Simulation summary

At the LAK on r2SCAN geometries level, an O atom (bonded to 4 In; 3.64 Å from the defect) at interstitial H (charge +1; as a hydroxyl; nearest metals Ga at 2.4 Å, Ga at 2.5 Å, In at 2.7 Å, Ga at 2.8 Å and In at 3.5 Å) in amorphous InGaZnO4 of low density (5.53 g/cm³) (remark: such values missed their lab check; a learned potential made the glass) shows a quadrupole coupling C_Q of ¹⁷O of 1.02 MHz. At the r2SCAN level, an O atom (bonded to 2 In and 1 Ga; 3.85 Å from the defect) at interstitial H (charge +1; as a hydroxyl; nearest metals In at 2.5 Å, In at 2.6 Å, In at 2.8 Å, In at 2.9 Å and In at 2.9 Å) in amorphous In-Ga oxide (In:Ga = 3:1) (remark: such values missed their lab check; a learned potential made the glass) shows a quadrupole coupling C_Q of ¹⁷O of 5.60 MHz and a field-gradient asymmetry η of 0.26. At the LAK on r2SCAN geometries level, an O atom (bonded to 4 In at 2.07 to 2.63 Å) in amorphous 2:1:1 indium-gallium-zinc oxide (defect-free, melt-quenched sample 5) (remark: such values missed their lab check; a learned potential made the glass) shows a quadrupole coupling C_Q of ¹⁷O of 2.30 MHz. According to HSE06 on r2SCAN geometries, an O atom (bonded to 3 In at 2.07 to 2.10 Å) in amorphous In-Ga-Zn oxide (In:Ga:Zn = 10:1:1) (defect-free, quenched sample 2) (remark: such values missed their lab check; a learned potential made the glass) has a quadrupole coupling C_Q of ¹⁷O of 5.55 MHz.